vdW-DF3-opt1 predicts that a sheet of ZrMo2Se4Te2 in Cm (1 layer) (remark: doubtful) has an ionization potential (IP) of 5.1 eV. LAK gives monoclinic Sn<sub>4</sub>Si<sub>3</sub>Ge<sub>5</sub> in #8 (remark: doubtful: it includes the strain energy of another functional's geometry) a heat of formation of 0.1 eV atom⁻¹. optPBE-vdW gives a neutral Ni vacancy in ScNi2Ga in Fm-3m (32-atom cell) a density of states within about 0.4 eV of the Fermi energy of 0.676 states/eV per atom. As measured, TiO2 (anatase, I41/amd) has a band gap of 3.2 eV (bulk). optB88-vdW gives ramsdellite TiO2 in Pnma a computed largest spacing between adjacent energy levels near the Fermi level of 2.541 eV and a computed energy of the lowest unoccupied state relative to the highest occupied state of 2.541 eV. r2SCAN predicts that orthorhombic KLi<sub>2</sub>As in #59 has a Voigt–Reuss–Hill shear modulus of 14.08 GPa, a VRH Young's modulus of 34.73 GPa, a Poisson's ratio (Voigt–Reuss–Hill average) of 0.233, a polycrystalline longitudinal sound velocity of 4.217 km s⁻¹, a shear sound speed (polycrystalline) of 2.487 km s⁻¹ and an elastic-constant Debye temperature T<sub>D</sub> of 287.2 K. r2SCAN predicts that neutral hydrogen at an interstitial site (H<sub>i</sub>) in monoclinic La<sub>4</sub>RhO<sub>7</sub> in #12 (36-atom cell, chemical potentials of the pure elements) has an E<sub>f</sub> of -0.6 eV. r2SCAN predicts that a neutral Ge vacancy (site 3 of 4) in Rh3IrGe4 in Pm (32-atom cell) has a density of states within about 0.4 eV of the Fermi energy of 0.479 states/eV per atom. rVV10 gives a 2D form of monoclinic CaTlI<sub>3</sub> in #11 (1 ML) a computed E<sub>gap</sub> of 3.1 eV. PBEsol gives the (11-20) surface of TaWCN in P-6m2 (5.8 Å film) a surface energy σ of 3.4 J m⁻². HSE06 predicts that aluminum replacing gallium (AlGa) in rhombohedral Sc<sub>3</sub>Rh<sub>4</sub>Ga in #166 (1 of 4 replaced) has a substitution energy of -0.5 eV. Experiment gives PrB4 (P4/mbm) a = 7.2, c = 4.11 Å (tetragonal, UB4 type, X-ray diffraction) and a density of 5.74 g/cm³ (tetragonal). PBEsol predicts that tetragonal PrB<sub>4</sub> in #127 has a lattice parameter along the a axis of 7.113 Å, a c of 4.037 Å, a theoretical density of 5.990 g cm⁻³, an average nearest-neighbor distance of 1.900 Å and a separation of the closest pair of atoms of 1.636 Å. PBEsol gives ruthenium replacing vanadium (Ru<sub>V</sub>) in A15 V<sub>3</sub>Pt in #223 (1 of 24 replaced) a density of states within about 0.4 eV of the Fermi energy of 1.200 states/eV per atom. HSE06+BSE predicts that monoclinic CaMgO<sub>6</sub> in #5 has a binding energy E<sub>bind</sub> of the lowest momentum-direct exciton of 2.654 eV. PET-MAD-S 1.6 (machine-learned potential) gives monoclinic FrRbK<sub>2</sub>Br<sub>3</sub>Cl in #6 a Voigt–Reuss–Hill shear modulus of 7.42 GPa, a VRH Young's modulus of 18.76 GPa, a Γ-point frequency of the computational cell's topmost phonon branch of 128.0 1/cm, a FrRbK<sub>2</sub>Cl<sub>4</sub>–FrRbK<sub>2</sub>Br<sub>4</sub> mixing energy (P2/m endmembers as reference) of 0.711 meV per atom, a Poisson's ratio (Voigt–Reuss–Hill average) of 0.264 and a polycrystalline longitudinal sound velocity of 2.603 km s⁻¹. mBJ gives manganese replacing silicon (MnSi) (next to 3 Ge and 1 Si) in monoclinic SiGe in #8 (1 of 18 replaced) a total spin moment per cell of 3 μB and a highest spin moment of any atom of 3.235 μB. r2SCAN+rVV10 predicts that a sheet of Pb2GeBr6 in P-31m (4 layers) has an ionization potential (IP) of 6.4 eV. r2SCAN predicts that orthorhombic HfRhSi(100) surface in #62 (film thickness 12.9 Å) has a surface energy σ of 2.7 J m⁻². r2SCAN predicts that Au substituting for Ti in Ti3Al in P63/mmc (1 in 18) has a lattice parameter along the a axis of 5.752 Å, a c of 4.620 Å, an average distance from the dopant site to its 12 nearest neighbors of 2.871 Å and a relative variation of the volume per atom of -0.115 %. HSE06 gives monoclinic In<sub>3</sub>Bi<sub>3</sub>TeSe<sub>5</sub> in #8 (remark: doubtful: the k-mesh, or the interpolation on it, may be too coarse) an InBiTe<sub>2</sub>–InBiSe<sub>2</sub> mixing energy (R3m endmembers as reference) of 7.039 meV per atom. r2SCAN predicts that hafnium replacing indium (HfIn) (site 1 of 2) in cubic In<sub>2</sub>O<sub>3</sub> (1 of 16 replaced) has a lattice parameter along the a axis of 10.20 Å, an average distance from the dopant site to its 6 nearest neighbors of 2.095 Å and a relative variation of the volume per atom of 0.675 %. BEEF-vdW gives gold replacing nickel (AuNi) (3-fold site) in rhombohedral SrNi<sub>12</sub>B<sub>6</sub> in #166 (8.33% Au-doped) a density of states within about 0.4 eV of the Fermi energy of 0.499 states/eV per atom. r2SCAN+SOC predicts that a neutral Sc vacancy in Sc3Pd2NiSn3 in P-62m (27-atom cell, from the pure elements) (remark: doubtful: it includes the strain energy of another functional's geometry) has an E<sub>f</sub> of 2.8 eV. HSE06 predicts that cesium replacing rubidium (CsRb) in monoclinic RbBS<sub>3</sub> in #14 (1 of 8 replaced) has a computed largest spacing between adjacent energy levels near the Fermi level of 3.500 eV and a computed energy of the lowest unoccupied state relative to the highest occupied state of 3.500 eV. OFR2 predicts that orthorhombic Ag<sub>2</sub>Cu<sub>3</sub> in #69 has a computed E<sub>gap</sub> of 0.0 eV. HSE06 predicts that yttrium replacing zirconium (YZr) in tetragonal ZrNiCuSi<sub>2</sub> in #119 (1 of 5 replaced) has a density of states within about 0.4 eV of the Fermi energy of 0.234 states/eV per atom. LAK predicts that the (110) surface of KNa2P in Fm-3m (12.7 Å film) has a computed E<sub>gap</sub> of 0.8 eV. When undoped SiC (3C, F-43m) is measured, the band gap is 2.39 eV. r2SCAN+D3(BJ) gives gold replacing silicon (AuSi) in 3C-SiC in #216 (1 of 27 replaced) (remark: doubtful) a computed largest spacing between adjacent energy levels near the Fermi level of 0.693 eV. PET-OMAD-S (machine-learned potential) predicts that monoclinic NaLiMg<sub>4</sub>In<sub>2</sub>Se<sub>8</sub> in #6 has an elastic-constant Debye temperature T<sub>D</sub> of 192.4 K. HSE06 gives orthorhombic CsRbC<sub>2</sub>O<sub>2</sub> in #63 (remark: doubtful: the cell and its end members may not have kept one structure) a CsCO–RbCO mixing energy (I4/mmm endmembers as reference) of 6.171 meV per atom. HSE06 gives monoclinic Ca<sub>2</sub>ZnNSb in #11 a heat of formation of -0.8 eV atom⁻¹. vdW-DF-cx gives Zr substituting for Ti in L12 TiPt3 in Pm-3m (12.5% Zr) a density of states within about 0.4 eV of the Fermi energy of 0.641 states/eV per atom. r2SCAN+D3(BJ) gives a neutral selenium-site vacancy (VSe) (next to 1 Hf and 2 Zr) in monoclinic Hf<sub>3</sub>ZrS<sub>4</sub>Se<sub>4</sub> in #10 (cell size N<sub>atoms</sub> = 24) a mean outward relaxation of the nearest neighbours around the defect of 0.038 Å and a max. displacement of host atoms of 0.120 Å.